BEEF-vdW predicts that the (1 0 0) surface of TaMnPt2 (space group I4/mmm) (3.9 Å film) (remark: doubtful) has a density of states within about 0.2 eV of the Fermi energy of 0.928 states/eV per atom.